| Crystal | Symmetry | Theory | Elastic Debye temperature θ_D [K] |
|---|---|---|---|
| tetragonal ZrTiN₂ | P4/mmm, tetragonal | GGA-PBE | 758.7 |